Calculated properties

SnGe (R-3m) (under biaxial strain of +1% in the (0001) plane) was studied in r²SCAN, where its volume per atom equals 29.6 Å³ per atom.